DFT results

When a coherent, periodic multilayer of rock-salt-type SrO and BaO with layers parallel to (001) (repeating sequence of 2 then 1 cation planes, unstressed cell) is calculated with LDA (remark: not checked against measurements), the energy relative to 0.667 rock-salt SrO + 0.333 rock-salt BaO is 70.8 meV per formula unit.